Task: estimate the r2SCAN result for orthorhombic Sr2ZrSe4 (#60).
Answer: ρ 4.86 g/cc, energy above the convex hull of competing phases 54 meV per atom and crystal binding energy relative to isolated atoms 4.75 eV atom⁻¹